Calculated properties

(11-20) Al2BP2As surface (No. 156), 3.7 Å slab by PET-MAD-S 1.6 (machine-learned potential) => surface energy 0.68 J/m²
Sn3Ge3Si2 (No. 160), neutral V_Sn center (next to 1 Ge and 3 Sn), 32-atom cell, chemical potentials of the pure elements by hybrid DFT (HSE06) (remark: doubtful: it includes the strain energy of another functional's geometry) => formation energy 0.74 eV
(110) Ta4WCr surface (No. 123), 4.5 Å slab by hybrid DFT (HSE06) (remark: doubtful: it includes the strain energy of another functional's geometry) => surface energy 2.89 J/m²
(001) low-temperature orthorhombic NaCN surface (No. 59), 14.6 Å slab by DFT (PBEsol) => electron affinity 2.84 eV
Mg3Nb6O11 (No. 164), Ag_Nb center, 1 of 12 replaced by DFT (r2SCAN) => lattice constant a 6.069 Å, lattice constant c 7.466 Å, mean distance from the doped site to its 5 nearest neighbours 2.392 Å, change in volume per atom 0.790 %
Mg12PtIn3 (P4/mmm), neutral Pt interstitial, 32-atom cell by DFT (r2SCAN) => density of states within about 0.4 eV of the Fermi level 0.375 states/eV per atom
VIr3 (Pm-3m) by DFT (r2SCAN) => density of states within about 0.4 eV of the Fermi level 0.584 states/eV per atom
Pd5AuAs (No. 123) by r2SCAN+SOC => density of states within about 0.4 eV of the Fermi level 0.498 states/eV per atom